monoclinic PVS4 [C2/m], isolated sheet, 2 layers by r2SCAN+D3(BJ) → density of states within about 0.2 eV of the Fermi level 0.393 states/eV per atom, spin polarisation near the Fermi level 97.08 %, largest spin moment on one atom 1.803 μB
cubic AlCuNiZr [F-43m] by PBEsol → density of states within about 0.2 eV of the Fermi level 0.447 states/eV per atom, mean Fermi velocity 3.768 10⁵ m/s, shear modulus (Hill average) 51.73 GPa, Young's modulus (Hill average) 139.7 GPa, elastic constant C11 206.7 GPa, elastic constant C12 129.2 GPa